First-principles data

Li3Nb2S11 in C2/c was studied in PBEsol, where its atomic volume equals 22.3 Å³ per atom.

Within WC, Zn4SSe2Te in Pmm2 is found to have a lowest zone-center optical phonon frequency (negative if imaginary) of 44.67 1/cm.

InU in P4/mmm was studied in PBEsol, where its mass per unit volume equals 13.71 g/cm3, its average distance from each atom to its closest neighbor equals 2.859 angstrom, its unit cell dimension a equals 2.859 angstrom, its c equals 5.227 angstrom and its average In-site bond length (12 nearest neighbors) equals 3.156 angstrom.

Within r2SCAN, Sn4N in Cmce is found to have a mass per unit volume of 7.130 g/cm3, an average distance from each atom to its closest neighbor of 2.441 angstrom, a unit cell dimension a of 6.945 angstrom, a lattice parameter b of 12.67 angstrom, a c of 5.174 angstrom and an average distance from the Sn site to the atoms in its nearest-neighbour shell of 2.435 angstrom.

Cl2CrF2K in P4/mmm was studied in MACE-MPA-0 (machine-learned potential) (remark: not the ground state), where its Hill shear modulus equals 24.46 GPa, its Young's modulus E in the Hill approximation equals 61.84 GPa, its elastic tensor component C11 equals 118.7 GPa, its elastic tensor component C12 equals 9.95 GPa, its elastic tensor component C13 equals 10.74 GPa and its elastic tensor component C33 equals 95.11 GPa.

NiPtSi2Ti2 in R3m (+1.2% uniaxial strain along [11-20]) was studied in r2SCAN, where its unit cell dimension a equals 4.040 angstrom, its c equals 19.77 angstrom, its mass per unit volume equals 7.175 g/cm3, its average distance from each atom to its closest neighbor equals 2.423 angstrom, its min. Pt–1NN distance equals 2.503 angstrom and its longest center-to-vertex distance in the Pt coordination polyhedron equals 2.550 angstrom.

Mo6Co7 in R-3m was studied in v2-sregTM, where its density of states N(E) averaged over approximately E_F ± 0.4 eV equals 1.228 states/eV per atom, its spin polarization P close to the Fermi level equals -11.48 % and its largest local spin magnetic moment μ_spin equals 1.446 μ_B.

Within LDA, Re2S5Te3W2 in P3m1 (+2% biaxial strain in the (0001) plane) is found to have a density of states N(E) averaged over approximately E_F ± 0.4 eV of 0.416 states/eV per atom.

AsCl5 in C2/m was studied in HSE06+D3, where its atomic volume equals 28.5 Å³ per atom.

Within PET-OMAD-S (machine-learned potential), Ga10La2Ni in I4/mmm (+3% biaxial strain in the (100) plane) is found to have an atomic volume of 19.1 Å³ per atom.

Within r2SCAN, AlSTe in P2_1/c (+4.5% shear strain between [010] and [001]) is found to have a density of states N(E) averaged over approximately E_F ± 0.4 eV of 0.196 states/eV per atom, a ΔE vs. the undeformed cell of 12.73 meV atom⁻¹ and a tangential stress of 3.788 GPa.

Within PBEsol, D022 NbNi3 (+1.5% biaxial strain in the (001) plane, other dimensions held) is found to have a density of states N(E) averaged over approximately E_F ± 0.2 eV of 0.435 states/eV per atom, an average Fermi velocity of 3.911 10⁵ m/s, a ΔE vs. the undeformed cell of 7.724 meV atom⁻¹ and a mean biaxial stress (tension positive) of 7.305 GPa.

Cu2GeTe3 in Cc was studied in PBEsol, where its formation energy per atom equals -0.06 eV atom⁻¹. Measurements on Cu2GeTe3 (phase not stated) find a formation enthalpy of -92 kJ/mol (298 K, EMF).

Within AM05, BLuPd3 in Pm-3m is found to have a density of states N(E) averaged over approximately E_F ± 0.2 eV of 0.571 states/eV per atom.

Within r²SCAN+rVV10, Au5BaZn in I-4m2 (remark: doubtful: it includes the strain energy of another functional's geometry) is found to have a formation energy per atom of -0.41 eV atom⁻¹.

Within LDA, O6PbSr2Zr in R3 is found to have an atomic volume of 13.9 Å³ per atom.

Ru7Ni3 in C2/m was studied in PBEsol, where its formation energy per atom equals 0.16 eV atom⁻¹.

Within PBEsol, Ge2Pd3Si2Zr in Pm (on the lattice of ZrCo3Ge2Si2) is found to have a Θ_D (elastic) of 300.1 K.

Within MACE-MPA-0 (machine-learned potential), CdCl3Na in R-3 (on the lattice of NaCdBr3) is found to have an elastic tensor component C11 of 14.08 GPa, an elastic tensor component C12 of 12.45 GPa, an elastic tensor component C13 of -7.70 GPa, an elastic tensor component C33 of -5.31 GPa and an elastic tensor component C44 of 0.08 GPa.

CaLa2P4Ti in P2/m was studied in MACE-MPA-0 (machine-learned potential), where its Hill shear modulus equals 43.27 GPa, its Young's modulus E in the Hill approximation equals 108.4 GPa, its Poisson's ratio ν_H in the Hill approximation equals 0.253, its polycrystalline longitudinal sound velocity equals 5.456 km s⁻¹, its v_t (polycrystal) equals 3.138 km s⁻¹ and its Θ_D (elastic) equals 364.2 K.

Within PBEsol, YbCo2O4 in P2/m is found to have a formation energy per atom of -1.65 eV atom⁻¹.

Ge2In2La2O in I4/mmm was studied in r2SCAN, where its atomic volume equals 23.7 Å³ per atom.

Within rMGGAC, AlGa3N3P in R3m is found to have a m_h* (harmonic average over directions) of 0.414 m_e.

Within EAM (force field), FeNiPd in C2/m (remark: doubtful: it relaxed to a cell whose proportions differ from the given one's by over 8%) is found to have a lowest zone-center optical phonon frequency (negative if imaginary) of 116.7 1/cm.

Within PBEsol, Cd3PbS2Te2 in R3m is found to have a formation energy per atom of -0.38 eV atom⁻¹.

Within PBEsol, Mg2Cd2TeSe3 in Cm is found to have a formation energy per atom of -0.81 eV atom⁻¹.

MnNi5 in P-62m (-2.25% biaxial strain in the (0001) plane, other dimensions held) was studied in HSE12s, where its density of states N(E) averaged over approximately E_F ± 0.2 eV equals 0.360 states/eV per atom, its spin polarization P close to the Fermi level equals -33.39 % and its largest local spin magnetic moment μ_spin equals 4.204 μ_B.

Ge2NiPt in P2_1/m was studied in r2SCAN, where its average Pt-site bond length (6 nearest neighbors) equals 2.571 angstrom.

Within r2SCAN, PdSb2U in P4/nmm (remark: not the ground state) is found to have a magnetization M of 0.63 μB/atom.

Nb5Ru in Cmmm (+4.5% shear strain between [001] and [100]) was studied in r2SCAN, where its density of states N(E) averaged over approximately E_F ± 0.2 eV equals 0.744 states/eV per atom, its ΔE vs. the undeformed cell equals 4.817 meV atom⁻¹ and its tangential stress equals 1.914 GPa.

Within MS-PBEl, ordered BaS0.25Se0.75 in R-3m is found to have an atomic volume of 36.5 Å³ per atom.

SSc2Te2 in R-3m (+1.6% biaxial strain in the (0001) plane, other dimensions held) was studied in HSE06, where its theoretical band gap equals 0.74 eV.